DFT results

When rhombohedral AgAl2Au4Zn (space group R-3m) is calculated with r2SCAN, the Bader partial charge averaged over Ag sites is 0.12 e, the Bader partial charge averaged over Au sites is -1.07 e, the Bader partial charge averaged over Zn sites is 0.65 e and the Bader partial charge averaged over Al sites is 1.76 e.
When monoclinic C3In3Nb4Ta2 (space group C2/c) is calculated with r2SCAN, the Bader partial charge averaged over Ta sites is 1.28 e, the Bader partial charge averaged over Nb sites is 1.21 e, the Bader partial charge averaged over In sites is -0.52 e and the Bader partial charge averaged over C sites is -1.94 e.
When orthorhombic BeKS3Ti (space group Cmcm) is calculated with r2SCAN, the Bader partial charge averaged over K sites is 0.84 e, the Bader partial charge averaged over Be sites is 1.67 e, the Bader partial charge averaged over Ti sites is 1.73 e and the Bader partial charge averaged over S sites is -1.41 e.
We ran r2SCAN+rVV10 on monoclinic Rb2SSe2Tl2 (space group C2/m) and found that its Bader partial charge averaged over Rb sites is 0.81 e, its Bader partial charge averaged over Tl sites is 0.56 e, its Bader partial charge averaged over Se sites is -0.91 e and its Bader partial charge averaged over S sites is -0.92 e.
We ran r2SCAN+rVV10 on monoclinic C2H8N10O4 (space group P2_1/c) and found that its Bader partial charge averaged over C sites is 1.05 e, its Bader partial charge averaged over H sites is 0.55 e, its Bader partial charge averaged over O sites is -0.73 e and its Bader partial charge averaged over N sites is -0.36 e.
We ran r2SCAN on IrCu4Zn (space group Cmmm) and found that its Bader partial charge averaged over Ir sites is -0.75 e, its Bader partial charge averaged over Cu sites is 0.07 e and its Bader partial charge averaged over Zn sites is 0.47 e.
We ran r2SCAN on monoclinic Ir2MgNi (space group Cm) and found that its Bader partial charge averaged over Mg sites is 1.61 e, its Bader partial charge averaged over Ni sites is -0.08 e and its Bader partial charge averaged over Ir sites is -0.76 e.
When orthorhombic Ga6Ni6Zr (space group Immm) is calculated with r2SCAN, the Bader partial charge averaged over Zr sites is 1.58 e, the Bader partial charge averaged over Ni sites is -0.37 e and the Bader partial charge averaged over Ga sites is 0.11 e.
We ran r2SCAN+rVV10 on Ca6P3O (space group Cmc21) and found that its Bader partial charge averaged over Ca sites is 1.39 e, its Bader partial charge averaged over P sites is -2.27 e and its Bader partial charge averaged over O sites is -1.56 e.
When monoclinic CHfZr (space group C2/m) is calculated with r2SCAN, the Bader partial charge averaged over Hf sites is 0.97 e, the Bader partial charge averaged over Zr sites is 1.28 e and the Bader partial charge averaged over C sites is -2.24 e.
We ran r2SCAN on hexagonal N2SY4Zn (space group P-6m2) and found that its Bader partial charge averaged over Y sites is 1.75 e, its Bader partial charge averaged over Zn sites is -1.48 e, its Bader partial charge averaged over N sites is -2.02 e and its Bader partial charge averaged over S sites is -1.48 e.
When monoclinic F6H4O4PSb (space group C2/c) is calculated with r2SCAN+rVV10, the Bader partial charge averaged over Sb sites is 3.41 e, the Bader partial charge averaged over H sites is 0.68 e, the Bader partial charge averaged over P sites is 3.90 e, the Bader partial charge averaged over O sites is -1.43 e and the Bader partial charge averaged over F sites is -0.72 e.
When orthorhombic AuGa2La (space group Cmcm) is calculated with r2SCAN, the Bader partial charge averaged over La sites is 1.47 e, the Bader partial charge averaged over Au sites is -1.17 e and the Bader partial charge averaged over Ga sites is -0.15 e.
We ran r2SCAN on HfTaMn2Ir2Al2 (space group P-4m2) and found that its Bader partial charge averaged over Hf sites is 1.51 e, its Bader partial charge averaged over Ta sites is 1.14 e, its Bader partial charge averaged over Mn sites is 0.05 e, its Bader partial charge averaged over Ir sites is -2.95 e and its Bader partial charge averaged over Al sites is 1.57 e.
We ran r2SCAN on rhombohedral AgO3Ta (space group R3c) and found that its Bader partial charge averaged over Ag sites is 0.71 e, its Bader partial charge averaged over Ta sites is 3.06 e and its Bader partial charge averaged over O sites is -1.26 e.
We ran r2SCAN+U+rVV10 on trigonal Br6CaCs2Mn (space group P-3m1) and found that its Bader partial charge averaged over Cs sites is 0.87 e, its Bader partial charge averaged over Ca sites is 1.52 e, its Bader partial charge averaged over Mn sites is 1.33 e and its Bader partial charge averaged over Br sites is -0.77 e.
We ran r2SCAN on rhombohedral CaCoGa4Ir2 (space group R-3m) and found that its Bader partial charge averaged over Ca sites is 1.42 e, its Bader partial charge averaged over Co sites is 0.04 e, its Bader partial charge averaged over Ir sites is -1.44 e and its Bader partial charge averaged over Ga sites is 0.35 e.
We ran r2SCAN+rVV10 on triclinic C7H7ClO4 (space group P-1) and found that its Bader partial charge averaged over C sites is 0.33 e, its Bader partial charge averaged over H sites is 0.42 e, its Bader partial charge averaged over O sites is -1.24 e and its Bader partial charge averaged over Cl sites is -0.25 e.
When cubic Br3Li6N (space group Fm-3m) is calculated with r2SCAN, the Bader partial charge averaged over Li sites is 0.89 e, the Bader partial charge averaged over N sites is -2.49 e and the Bader partial charge averaged over Br sites is -0.95 e.
When Rb2TeSe2 (space group Imm2) is calculated with r2SCAN+rVV10, the Bader partial charge averaged over Rb sites is 0.79 e, the Bader partial charge averaged over Te sites is 0.24 e and the Bader partial charge averaged over Se sites is -0.90 e.
When tetragonal F6LiRhZn (space group P4_2nm) is calculated with r2SCAN, the Bader partial charge averaged over Li sites is 0.92 e, the Bader partial charge averaged over Zn sites is 1.54 e, the Bader partial charge averaged over Rh sites is 1.69 e and the Bader partial charge averaged over F sites is -0.69 e.
When monoclinic C14H8S4 (space group Cc) is calculated with r2SCAN+rVV10, the Bader partial charge averaged over C sites is -0.10 e, the Bader partial charge averaged over H sites is 0.06 e and the Bader partial charge averaged over S sites is 0.23 e.
We ran r2SCAN on tetragonal Ba4In5La (space group P4/mmm) and found that its Bader partial charge averaged over Ba sites is 1.13 e, its Bader partial charge averaged over La sites is 1.22 e and its Bader partial charge averaged over In sites is -1.14 e.
We ran r2SCAN+rVV10 on orthorhombic AgBr5K2Zn (space group Cmc2_1) and found that its Bader partial charge averaged over K sites is 0.84 e, its Bader partial charge averaged over Ag sites is 0.50 e, its Bader partial charge averaged over Zn sites is 1.03 e and its Bader partial charge averaged over Br sites is -0.64 e.
When cubic ClCs3O4Te (space group P-43m) is calculated with r2SCAN+rVV10, the Bader partial charge averaged over Cs sites is 0.88 e, the Bader partial charge averaged over Te sites is 3.08 e, the Bader partial charge averaged over Cl sites is -0.82 e and the Bader partial charge averaged over O sites is -1.22 e.
When rhombohedral Ga4Ni2RhSr (space group R-3m) is calculated with r2SCAN, the Bader partial charge averaged over Sr sites is 1.34 e, the Bader partial charge averaged over Ni sites is -0.42 e, the Bader partial charge averaged over Rh sites is -0.75 e and the Bader partial charge averaged over Ga sites is 0.06 e.
We ran r2SCAN+rVV10 on Rb4GeSiSe6 (space group Cm) and found that its Bader partial charge averaged over Rb sites is 0.82 e, its Bader partial charge averaged over Ge sites is 1.04 e, its Bader partial charge averaged over Si sites is 2.22 e and its Bader partial charge averaged over Se sites is -1.09 e.
When rhombohedral Pd3S8 (space group R-3) is calculated with r2SCAN, the Bader partial charge averaged over Pd sites is 0.46 e and the Bader partial charge averaged over S sites is -0.17 e.
We ran r2SCAN on orthorhombic NiRh3 (space group Pmmm) and found that its Bader partial charge averaged over Ni sites is 0.22 e and its Bader partial charge averaged over Rh sites is -0.07 e.
When monoclinic Ge5Pt2 (space group C2/c) is calculated with r2SCAN, the Bader partial charge averaged over Pt sites is -0.97 e and the Bader partial charge averaged over Ge sites is 0.39 e.
We ran r2SCAN+rVV10 on orthorhombic Na2Se5Si2 (space group Cmcm) and found that its Bader partial charge averaged over Na sites is 0.87 e, its Bader partial charge averaged over Si sites is 2.24 e and its Bader partial charge averaged over Se sites is -1.25 e.
We ran r2SCAN on monoclinic BaBe2H6 (space group C2/c) and found that its Bader partial charge averaged over Ba sites is 1.54 e, its Bader partial charge averaged over Be sites is 1.64 e and its Bader partial charge averaged over H sites is -0.80 e.